Calculated properties

We ran r²SCAN+rVV10 on nickel indium tin selenide (NiIn31Sn16Se16) (No. 3) (remark: the magnetic order is undecided) and found that its magnetic moment is 0.00 μB per atom. We ran DFT-r2SCAN on LaNi5In (P63/mmc) (remark: the magnetic order is undecided) and found that its magnetic moment is 0.20 μB per atom. We ran DFT-HSE06 on indium gallium nitride (InGaN2) (No. 26) and found that its magnetic moment is 0.00 μB per atom. When La3Pt4Zn7 intermetallic (No. 71) is calculated with DFT-r2SCAN, the magnetic moment is 0.00 μB per atom. We ran DFT-r2SCAN on titanium vanadium carbide (Ti2VC2) (No. 12) and found that its magnetic moment is 0.00 μB per atom. When Tb2PdGe2 (C2/m) is calculated with r²SCAN+rVV10 (remark: 4f moments left out), the magnetic moment is 0.10 μB per atom. We ran DFT-r2SCAN on Mn5Ge (P-3m1) and found that its magnetic moment is 0.58 μB per atom. When Zr3Te2S4 (No. 164) is calculated with HSE06+D3, the magnetic moment is 0.00 μB per atom. We ran DFT-r2SCAN on Dy2Ni2Zn intermetallic (No. 65) (remark: 4f moments left out) and found that its magnetic moment is 0.00 μB per atom. We ran DFT-HSE06 on Ag2ZrTeO6 (No. 148) and found that its magnetic moment is 0.00 μB per atom. We ran DFT-r2SCAN on chromium boride (Cr2B3) (No. 63) and found that its magnetic moment is 0.00 μB per atom. We ran r²SCAN+D4 on AgAlP2Se6 (C2) and found that its magnetic moment is 0.00 μB per atom.